First-principles data

Compound, Symmetry, Method, Density of states within about 0.2 eV of the Fermi level [states/eV per atom]
rhombohedral Ta3WB3, R3m, r²SCAN, 0.397